MnNi₂Au (P4/mmm) | r2SCAN | Bader partial charge averaged over Mn sites: 0.84 e | Bader partial charge averaged over Ni sites: 0.00 e | Bader partial charge averaged over Au sites: -0.84 e
Cr₄SnGeN₂ (P6̄m2) | r2SCAN | Bader partial charge averaged over Cr sites: 1.12 e | Bader partial charge averaged over Sn sites: -0.51 e | Bader partial charge averaged over Ge sites: -0.73 e | Bader partial charge averaged over N sites: -1.62 e
EuSnSi₃O₉ (P6̄c2) | r2SCAN | Bader partial charge averaged over Eu sites: 1.71 e | Bader partial charge averaged over Sn sites: 2.69 e | Bader partial charge averaged over Si sites: 3.33 e | Bader partial charge averaged over O sites: -1.60 e
Ba₂PtAu₃ (Pmm2) | r2SCAN | Bader partial charge averaged over Ba sites: 1.38 e | Bader partial charge averaged over Pt sites: -0.86 e | Bader partial charge averaged over Au sites: -0.63 e
In₃AsSe₂S (Pmn2₁) | r²SCAN+rVV10 | Bader partial charge averaged over In sites: 1.07 e | Bader partial charge averaged over As sites: -0.85 e | Bader partial charge averaged over Se sites: -0.73 e | Bader partial charge averaged over S sites: -0.91 e
hexagonal Bi₂Ge₂Te₅ | r²SCAN+rVV10 | Bader partial charge averaged over Bi sites: 0.71 e | Bader partial charge averaged over Ge sites: 0.36 e | Bader partial charge averaged over Te sites: -0.43 e
InWO₂ (C2/m) | r²SCAN+U | Bader partial charge averaged over In sites: 0.61 e | Bader partial charge averaged over W sites: 2.03 e | Bader partial charge averaged over O sites: -1.32 e
Ba₃B₁₀O₁₇Br₂ (C2/c) | r2SCAN | Bader partial charge averaged over Ba sites: 1.68 e | Bader partial charge averaged over B sites: 2.44 e | Bader partial charge averaged over O sites: -1.64 e | Bader partial charge averaged over Br sites: -0.78 e
Na6Hf2O7 (P-1) | r2SCAN | Bader partial charge averaged over Na sites: 0.85 e | Bader partial charge averaged over Hf sites: 2.63 e | Bader partial charge averaged over O sites: -1.48 e
La3NiCu (C2/m) | r2SCAN | Bader partial charge averaged over La sites: 0.89 e | Bader partial charge averaged over Ni sites: -1.41 e | Bader partial charge averaged over Cu sites: -1.25 e
Y₂Au₁₂Si₇ (P3̄) | r2SCAN | Bader partial charge averaged over Y sites: 1.85 e | Bader partial charge averaged over Au sites: -0.75 e | Bader partial charge averaged over Si sites: 0.76 e
TiV₃O₈ (Cc) | r²SCAN+U | Bader partial charge averaged over Ti sites: 2.35 e | Bader partial charge averaged over V sites: 2.21 e | Bader partial charge averaged over O sites: -1.12 e
CsCN5 (P21/c) | r2SCAN | Bader partial charge averaged over Cs sites: 0.90 e | Bader partial charge averaged over C sites: 1.44 e | Bader partial charge averaged over N sites: -0.47 e
Ti₅Rh₆Cu (Immm) | r2SCAN | Bader partial charge averaged over Ti sites: 1.50 e | Bader partial charge averaged over Rh sites: -1.23 e | Bader partial charge averaged over Cu sites: -0.11 e
LaYTe₃ (Pnma) | r²SCAN+rVV10 | Bader partial charge averaged over La sites: 1.71 e | Bader partial charge averaged over Y sites: 1.85 e | Bader partial charge averaged over Te sites: -1.19 e
Sb₂CNS₃F₁₁ (P1̄) | r²SCAN+rVV10 | Bader partial charge averaged over Sb sites: 3.39 e | Bader partial charge averaged over C sites: 0.65 e | Bader partial charge averaged over N sites: -1.37 e | Bader partial charge averaged over S sites: 0.57 e | Bader partial charge averaged over F sites: -0.70 e
BaCaGa2Si2 (P63/mmc) | r2SCAN | Bader partial charge averaged over Ba sites: 1.13 e | Bader partial charge averaged over Ca sites: 1.39 e | Bader partial charge averaged over Ga sites: -0.39 e | Bader partial charge averaged over Si sites: -0.87 e
ErAu (Cmcm) | r2SCAN | Bader partial charge averaged over Er sites: 1.65 e | Bader partial charge averaged over Au sites: -1.65 e
C₅H₉GdN₂O₈ (C222₁) | r²SCAN+rVV10 | Bader partial charge averaged over N sites: -1.34 e | Bader partial charge averaged over H sites: 0.28 e | Bader partial charge averaged over Gd sites: 2.31 e | Bader partial charge averaged over C sites: 1.64 e | Bader partial charge averaged over O sites: -1.29 e
Hf₂Mn₄Al₃C₃ (C2/c) | r2SCAN | Bader partial charge averaged over Hf sites: 1.71 e | Bader partial charge averaged over Mn sites: 0.32 e | Bader partial charge averaged over Al sites: 0.04 e | Bader partial charge averaged over C sites: -1.61 e
Hf₂Ru₅B₂As (P4/mbm) | r2SCAN | Bader partial charge averaged over Hf sites: 1.74 e | Bader partial charge averaged over Ru sites: -0.51 e | Bader partial charge averaged over B sites: -0.36 e | Bader partial charge averaged over As sites: -0.21 e
kurnakovite (MgB₃O₃(OH)₅·5H₂O) | r²SCAN+rVV10 | Bader partial charge averaged over Mg sites: 1.78 e | Bader partial charge averaged over H sites: 0.63 e | Bader partial charge averaged over B sites: 2.43 e | Bader partial charge averaged over O sites: -1.43 e
HfF₄ (hafnium(IV) fluoride) (I4₁/amd) | r2SCAN | Bader partial charge averaged over Hf sites: 2.94 e | Bader partial charge averaged over F sites: -0.73 e
Rb6PbCl8 (R-3) | r²SCAN+rVV10 | Bader partial charge averaged over Rb sites: 0.86 e | Bader partial charge averaged over Pb sites: 1.29 e | Bader partial charge averaged over Cl sites: -0.80 e